DFT results

crystal  symmetry  system  theory  mean density of states in a window of roughly ±0.2 eV centred on EF [states/eV per atom]
Nb2CN (11-20) surface  P-6m2  6.0-Å-thick slab  optB88-vdW  0.642
TiWCP  R3m  (11-20) surface, 7.8 Å film  PBEsol  0.585
TlPb  -  (11-20)-cut slab, approximately 10 Å thick, {110} in cubic notation  PBE  0.527
MgAl (10-10) surface  R-3m  14.0-Å-thick slab  revPBE  0.445